DFT results

With DFT (r2SCAN), we obtain for the (112) surface of tetragonal K1 Nb1 O6 Te1 (space group P41) (remark: may be polar) a γ_surf of 1.1 J/m².

Calculations on Y2Ge3Cl (space group Cmcm) with r2SCAN+rVV10 yield an atomic volume of 21 Å^3/atom.

Calculations on V2WS4 (space group P-1) with DFT (r2SCAN) yield a density of 5.92 g/cc, an energy relative to competing phases of 75 meV atom⁻¹, a cohesive energy of 5.23 eV/atom and a DOS(EF) of 0.32 per eV per atom.

With hybrid DFT (HSE06), we obtain for SrCd3B8O16 (space group P63) a theoretical band gap of 5.5 eV.

With DFT (r2SCAN), we obtain for the (01-12) surface of Ni3Pd2Ga10 (space group R-3m) (no spin) a γ_surf of 1.1 J/m².

Calculations on Ni5PdAl2 (space group P4/mmm) with DFT (r2SCAN) yield a density of 8.12 g/cc, an energy relative to competing phases of 44 meV atom⁻¹, a cohesive energy of 4.75 eV/atom and a DOS(EF) of 0.54 per eV per atom.

With DFT (r2SCAN), we obtain for the (110) surface of monoclinic As2 Co1 Fe1 Ta1 Ti1 (space group P21/m) a work function of 4.3 eV.

Calculations on orthorhombic As1 F1 Se1 (space group Pmn21) with hybrid DFT (HSE06) yield a theoretical band gap of 2.6 eV.

With r2SCAN+rVV10, we obtain for trigonal Ca1 N2 Sn2 Tl1 (space group P-3m1) an atomic volume of 19 Å^3/atom.

Calculations on the (111) surface of tetragonal Ba1 Sb2 Sn1 (space group I4/mcm) with r2SCAN+rVV10 yield a work function of 3.5 eV.

With r2SCAN+rVV10, against HSE06's band edges, we obtain for substitutional nitrogen on the oxygen site in monoclinic C6 O11 S1 (space group P21) a depth of the donor charge transition level from the CBM of 5.49 eV, an acceptor energy level EA measured from the top of the valence band of 3.15 eV, a depth of the defect's deepest level from the nearer band edge of 3.15 eV, an acceptor PL peak energy of 2.81 eV and a classical carrier capture barrier ΔEb of 5.26 eV.

Calculations on R-Nb2O5 with rev-vdW-DF2 yield an E_f of -2.8 eV/atom. In the lab, Nb2O5 (phase not stated) shows a formation enthalpy of -463.2 kcal/mol (298 K).

With hybrid DFT (HSE06), we obtain for monoclinic Ag1 Ge4 Lu7 O20 (space group C2/c) a theoretical band gap of 2.4 eV.

With the study of a defect (r2SCAN+rVV10, against HSE06's band edges), we obtain for an interstitial hydrogen atom in trigonal Mg1 Si4 Sn5 Te12 (space group P312) a defect formation energy at mid-gap under the most favorable growth conditions of 1.05 eV.

With DFT (r2SCAN), we obtain for tetragonal Cu1 Ni12 Rb1 Sb2 Zn9 (space group P4/nmm) a theoretical band gap of 0.0 eV.

With r2SCAN+rVV10, we obtain for CsPt3Ga4 (space group R-3m) an E_f of -0.5 eV/atom.

With DFT (r2SCAN), we obtain for SrSi8As3 (space group C2/m) a density of 3.26 g/cc, an energy relative to competing phases of 109 meV atom⁻¹, a cohesive energy of 4.16 eV/atom and a DOS(EF) of 0.27 per eV per atom.

With PET-MAD corrected by r2SCAN, we obtain for tetragonal Al1 Nb4 Sb2 (space group I4/mcm) (temperature: 1600) a thermal expansion anisotropy (α_max − α_min along the cell axes) from 300 K to 1600 K in MD with a DFT-corrected potential of 1.3 ×10⁻⁶ K⁻¹.

With DFT (r2SCAN), we obtain for Ir2FeAl (space group Fm-3m) a density of 14.34 g/cc, an energy relative to competing phases of 20 meV atom⁻¹, a cohesive energy of 6.24 eV/atom and a DOS(EF) of 0.50 per eV per atom.

Calculations on the (02-21) surface of kagome Fe3Sn2 (space group R-3m) with DFT (r2SCAN) (remark: perhaps lowered by a distortion) yield a γ_surf of 1.1 J/m².

With DFT (r2SCAN), we obtain for the (0001) surface of trigonal Cu8 Mg1 Sc3 (space group P3m1) a γ_surf of 1.5 J/m².

Calculations on MgRu(SO4)2 (space group C2/m) with hybrid DFT (HSE06) yield a theoretical direct gap Eg^dir of 3.49 eV, a theoretical E_gap with SO coupling of 3.45 eV, a density of 3.92 g/cc and an energy relative to competing phases of 50 meV atom⁻¹.

Calculations on Ni26Pt5AuSnGe30B (space group Pm) with DFT (r2SCAN) yield a K0 of 147 GPa.

Calculations on monoclinic S5 Sc5 Se1 (space group C2/m) with r2SCAN+rVV10 yield an atomic volume of 19 Å^3/atom.

With DFT (r2SCAN), we obtain for TaRh6In5 (space group Cmmm) an atomic volume of 16 Å^3/atom.

With DFT (r2SCAN), we obtain for AuHf23O48 (space group Imm2) an atomic volume of 11 Å^3/atom.

With DFT (r2SCAN), we obtain for monoclinic S1 Si1 Te1 (space group P21/c) a high-frequency dielectric constant ε∞ (r2SCAN) of 6.08.

With r2SCAN+rVV10, we obtain for RbYHf2O6 (space group P4/mmm) a K0 of 78 GPa.

Calculations on NaPb14GdS16 (space group I4/mmm) with r2SCAN+rVV10 (remark: the magnetic order is undecided) yield a maximum local moment m_max of 6.98 Bohr magnetons, a magnetic polarization J of 0.10 T and an energy of the lowest non-ferromagnetic order relative to the ferromagnetic state of -2 meV per magnetic atom.

With DFT (r2SCAN), we obtain for osarsite (OsAsS) (space group P21/c) an E_f of -0.4 eV/atom.

Calculations on tetragonal Al2 Ir1 Pt2 (space group I4/mmm) with DFT (r2SCAN) yield an atomic volume of 14 Å^3/atom.

Calculations on Pt4Ge2SiB (space group P21) with DFT-PBEsol yield an atomic volume of 15 Å^3/atom.